Simulation summary

Task: estimate the DFT (r2SCAN) result for In3Pd2Hf3 (P-62m).
Answer: shear modulus 49 GPa and Young's modulus 131 GPa

Task: estimate the hybrid DFT (HSE06) result for Y2SrSe4 (Pnma).
Answer: calculated band gap 2.26 eV

Q: What does DFT (r2SCAN) give for silicon hexaboride (R-3m)?
A: The elongation of the equilibrium shape is 1, the flatness of the equilibrium shape is 1.156, the share of the equilibrium shape on its main form of face is 41 %, the mean surface energy of the equilibrium shape is 1.68 J/m², the formation energy of a 5 nm particle is 0.172 eV per atom and the sphericity of the equilibrium shape is 0.93.

Task: estimate the DFT (r2SCAN) result for FeV(110) surface (Pm-3m).
Answer: work function 4.56 eV

Q: What does DFT (r2SCAN) give for BiZr (Cmcm)?
A: The net magnetic moment is 0.00 μB/atom.

Q: What does hybrid DFT (HSE06) give for Li5SbO5 (C2/m)?
A: The calculated least direct gap is 5.36 eV and the calculated band gap with spin-orbit coupling is 5.00 eV.

Task: estimate the G0W0 with spin-orbit coupling result for Cd5TeS4 (I-4m2).
Answer: calculated band gap 1.53 eV
Measurements on CdS0.8Te0.2 (alloy, wurtzite, P63mc) find an optical gap of 2.0 eV (film, direct allowed transition, optical transmission).

Task: estimate the hybrid DFT (HSE06) result for PtGe2Si21O48 (C2).
Answer: calculated least direct gap 2.14 eV

Task: estimate the DFT (r2SCAN) result for Fe11Si5 (Pm-3m).
Answer: density 7.39 g/cm³, energy above competing phases 64 meV/atom, cohesive energy 4.83 eV/atom and states at Fermi level 0.53 per eV per atom

Q: What does DFT (r2SCAN) give for Tl2Pt2O7 (Fd-3m) (no spin)?
A: The volume is 12.0 Å³/atom.

Task: estimate the hybrid DFT (HSE06) result for the neutral oxygen vacancy (V_O) in titanium orthosilicate (F-43m).
Answer: change of the net moment by a vacancy 0.00 μB

Q: What does DFT (r2SCAN) give for PtPd72Si23 (P1)?
A: The formation energy is -0.57 eV/atom.

Task: estimate the DFT (r2SCAN) result for InFe7N2(111) surface (Fm-3m).
Answer: surface energy 1.42 J/m2

Q: What does r2SCAN+rVV10 give for Si2H2S3 (P-421c)?
A: The depth of the self-trapped hole's level is 0.79 eV and the hole self-trapping energy is 0.13 eV.

Task: estimate the DFT (r2SCAN) result for Dy4AsTe3(201) surface (Cmmm) (remark: on (201), with the saddle 0.13 eV below the gas).
Answer: barrier to splitting gaseous H2O in r2SCAN 0.00 eV

Q: What does DFT (r2SCAN) give for interstitial oxygen (O_i) in Ni2Si3 (P63/mmc) (remark: with the framework broken)?
A: The binding energy of one added O atom is 1.44 eV.

Task: estimate the DFT (r2SCAN) result for the neutral zinc vacancy (V_Zn) in ZnAu3Ba3 (C2/m) (Zn-rich).
Answer: formation energy 0.34 eV

Q: What does r2SCAN+U give for GaV3O8 (Cm)?
A: The free energy of adsorbed OH is 0.06 eV, the overpotential of oxygen evolution is 1.47 V, the free energy of the step from OH to O is 0.74 eV and the distance from 1.6 eV of the free energy of the step from OH to O is 0.86 eV.

Q: What does DD-r2SCANH with spin-orbit coupling give for zinc silicate-II?
A: The excess of the least direct gap over the band gap by DD-r2SCANH is 0.07 eV.

Task: estimate the DFT (r2SCAN) result for Nb3Te(221) surface (Pm-3n).
Answer: surface energy 1.81 J/m2

Task: estimate the hybrid DFT (HSE06) result for Cr4Al3ScMg4S16 (P2/m).
Answer: density 2.93 g/cm³ and energy above competing phases 11 meV/atom

Task: estimate the DFT (r2SCAN) result for CoErSi (Pnma).
Answer: volume 16.2 Å³/atom

Q: What does r2SCAN+D4 give for tetradymite-type Bi2Te2Se (R-3m)?
A: The density is 7.48 g/cm³ and the energy above competing phases is -12 meV/atom.
As measured, it has a density of 7.5 g/cm³ (kawazulite).

Task: estimate the r2SCAN+rVV10 result for stannite InZn2CuS4(110) surface (I-42m).
Answer: semilocal electron affinity 4.30 eV and semilocal ionisation energy 5.51 eV